Computed values

ordered Hf$_{0.5}$Zr$_{0.5}$O$_{2}$ (Pc), N on the O site complexed with La on the Zr site, an ordered alloy, in its lowest form at each charge by DFT-HSE06 (remark: the supercell may bias an open shell's anisotropy; not checked against measurements) -> change in formation energy at a hydrostatic volume change of +1.5% (charge +1, Fermi level at the valence band top) -358 meV, change in formation energy at -2% biaxial strain in the (001) plane (charge +1, Fermi level at the valence band top) 557 meV, change in formation energy at +2% biaxial strain in the (001) plane (charge +1, Fermi level at the valence band top) -626 meV, change in formation energy at +1% strain under uniaxial stress along [100] (charge +1, Fermi level at the valence band top) -134 meV